| Formula | Space group | Case | Functional | Remark | Surface energy σ [J/m^2] | observed |
|---|---|---|---|---|---|---|
| delafossite CuRhO2 | R-3m | (10-10) surface, 4.5 Å film | PBEsol | doubtful: it includes the strain energy of another functional's geometry | 1.07 | - |
| ordered Cd<sub>0.5</sub>Zn<sub>0.5</sub>Te | R3m, #160 | (11-20) slab, 8.9 Å thin film | RPBE | doubtful: it includes the strain energy of another functional's geometry | 0.15 | - |
| ordered In<sub>0.8</sub>Al<sub>0.2</sub>Sb | R3m, #160 | (11-20) slab, 4.6 Å thin film | PET-OMat-S (machine-learned potential) | - | 0.32 | - |
| ordered Sn<sub>0.5</sub>Si<sub>0.5</sub>O<sub>2</sub> | Cmmm, #65 | (010) slab, 12.9 Å thin film | rev-vdW-DF2 | doubtful: it includes the strain energy of another functional's geometry | 1.40 | - |
| ordered Hf<sub>0.5</sub>Ti<sub>0.5</sub>O<sub>2</sub> | C2/m, #12 | (100) slab, 15.4 Å thin film | r²SCAN+rVV10 | - | 1.27 | - |
| GaAl<sub>2</sub>Sb<sub>3</sub> | P3m1, #156 | (11-20) slab, 10.9 Å thin film | PET-OMat-S (machine-learned potential) | - | 0.51 | - |
| ordered Cd<sub>0.2</sub>Zn<sub>0.8</sub>Se | I-4m2, #119 | (100) slab, 4.1 Å thin film | SevenNet-l3i5 (machine-learned potential) | - | 0.26 | - |
| zinc telluride | F-43m, #216 | (110) slab, 4.4 Å thin film | RPBE+D3(BJ) | doubtful: it includes the strain energy of another functional's geometry | 0.61 | surface energy = 0.56 J/m² ((110) face, fracture energy, fracture experiments) |
| ZrGeO4 | I41/a | (001) surface, 10.5 Å film | PBEsol | - | 1.10 | - |
| ordered Sn<sub>0.5</sub>Ge<sub>0.5</sub>O<sub>2</sub> | Cmmm, #65 | (100) slab, 9.8 Å thin film | LDA | doubtful: it includes the strain energy of another functional's geometry | 1.44 | - |
| TiW | Cmmm | (100) surface, 9.4 Å film | PBE | doubtful: it includes the strain energy of another functional's geometry | 2.67 | - |
| Hf2CN | R-3m | (11-20) surface, 6.4 Å film | PBE | doubtful: it includes the strain energy of another functional's geometry | 3.34 | - |
| CsCl-type iron monoaluminide | - | (110) slab, 10.2 Å thin film | PBEsol | doubtful: it includes the strain energy of another functional's geometry | 2.28 | - |
| NiFe | R-3m | (10-10) surface, 3.6 Å film | EAM (force field) | - | 1.81 | - |
| chalcopyrite copper gallium telluride | - | (110) slab, 4.2 Å thin film | MACE-MPA-0 (machine-learned potential) | - | 0.27 | - |
| galena (lead sulfide) | - | (001) slab, 9.0 Å thin film | PET-OMat-S (machine-learned potential) | - | 0.24 | - |
| CoNi<sub>2</sub>Al<sub>3</sub> | P-3m1, #164 | (10-10) slab, 14.0 Å thin film | PBEsol | - | 2.23 | - |
| SnGe2Se3 | P3m1 | (11-20) surface, 8.0 Å film | PBEsol | - | 0.32 | - |
| wurtzite boron phosphide | P6<sub>3</sub>mc, #186 | (10-10) slab, 8.3 Å thin film | SevenNet-0+D3(BJ) (machine-learned potential) | - | 1.58 | - |
| niobium disulfide | I4<sub>1</sub>/amd, #141 | (001) slab, 7.2 Å thin film | PET-MAD-S 1.6 (machine-learned potential) | - | 0.69 | - |
| BaSrMg2 | Cm | (010) surface, 4.1 Å film | PBE | - | 0.47 | - |
| rock-salt tin selenide | - | (001) slab, 12.0 Å thin film | PBEsol | doubtful: it includes the strain energy of another functional's geometry | 0.23 | - |
| ordered Ge<sub>0.5</sub>Si<sub>0.5</sub>O<sub>2</sub> | Cmmm, #65 | (010) slab, 6.1 Å thin film | PET-MAD-S 1.6+D3(BJ) (machine-learned potential) | - | 1.22 | - |
| Ti<sub>3</sub>AgS<sub>3</sub> | P6<sub>3</sub>/mmc, #194 | (0001) slab, 11.2 Å thin film | LDA | - | 0.95 | - |
| SnMgO<sub>2</sub> | P4/nmm, #129 | (100) slab, 6.2 Å thin film | PBE | - | 0.64 | - |
| triiron aluminide | Fm-3m, #225 | (110) slab, 6.1 Å thin film | LDA | doubtful: it includes the strain energy of another functional's geometry | 2.71 | - |
| bcc molybdenum | - | (001) slab, 7.9 Å thin film | r2SCAN | doubtful: it includes the strain energy of another functional's geometry | 3.58 | Mo (bcc, Im-3m): mean surface energy = 2.2 J/m² |
| CaAu2Cd | Fm-3m | (110) surface, 9.7 Å film | PET-MAD-S 1.6 (machine-learned potential) | - | 0.70 | - |
| MnFeGe2 | P21 | (001) surface, 9.4 Å film | PBE | - | 1.43 | - |
| hafnium silicate | P6<sub>3</sub>mc, #186 | (10-10) slab, 5.1 Å thin film | MACE-MPA-0+D3(BJ) (machine-learned potential) | - | 0.42 | - |
| zinc-blende CdTe | F-43m | (110) surface, 7.0 Å film | PET-OMAD-S+D3(BJ) (machine-learned potential) | - | 0.49 | - |
| α-lithium aluminate | - | (11-20) slab, 4.2 Å thin film | PBE | - | 2.10 | - |